At the SevenNet-0 (machine-learned potential) level, a neutral Cl vacancy in CuIn2Se3Cl in P1 (35-atom cell, from the pure elements) shows a defect formation energy of 2.40 eV.
According to HSE, a neutral B interstitial in Mg2Ga in R32 (24-atom cell, Ga-rich) (remark: doubtful: it includes the strain energy of another functional's geometry) has a defect formation energy of 1.48 eV.
According to HSE, the point defect In(i)^{0} in In3Ga4AlN8 in Pm, No. 6 (32-atom cell, from the pure elements) (remark: doubtful: it includes the strain energy of another functional's geometry) has a defect formation energy of 7.01 eV.
According to HSE, a neutral In-on-Ga antisite in In3GaP2Sb2 in R3m (32-atom cell, from the pure elements) (remark: doubtful: it includes the strain energy of another functional's geometry) has a defect formation energy of 0.30 eV.
At the PET-OMat-S (machine-learned potential) level, the point defect v(Ga)^{0} (site 3 of 4) in ordered GaP0.5Sb0.5 in P1, No. 1 (32-atom cell, from the pure elements) shows a defect formation energy of 1.99 eV.
According to DFT-LDA, the point defect v(B)^{0} (3-fold site) in CsB3H8 in Cmcm, No. 63 (72-atom cell, from the pure elements) (remark: doubtful: it includes the strain energy of another functional's geometry) has a defect formation energy of 2.74 eV.
At the HSE level, the point defect v(Gd)^{0} in GdSnO in P4/nmm, No. 129 (24-atom cell, from the pure elements) (remark: doubtful: it includes the strain energy of another functional's geometry) shows a defect formation energy of 6.67 eV.
According to HSE, the point defect v(Ir)^{0} (next to 8 Ir and 5 Si) in Ir3CoSi2 in Pmc21, No. 26 (24-atom cell, from the pure elements) (remark: doubtful: it includes the strain energy of another functional's geometry) has a defect formation energy of 1.25 eV.